1. low-density non-crystalline InGaZnO4 (mass density 5.53 g/cm³), O atom (neighbours In at 2.07 Å (which has 6 O), In at 2.10 Å (5 O), In at 2.12 Å (5 O); 2.43 Å from the defect) at an O vacancy (charge +2; the missing O was bonded to 2 In, 1 Ga and 1 Zn; nearest metals Zn at 2.2 Å, In at 2.5 Å, In at 2.6 Å, Ga at 3.0 Å and Ga at 3.3 Å): r2SCAN ΔSCF (remark: not checked against measurements; a learned potential made the glass; includes a lasting rearrangement of the glass; without the cell's charged background, about 0.2 eV higher per unit of positive charge) O 1s core-level shift (CLS) from the mean O binding energy in the pristine film -0.92 eV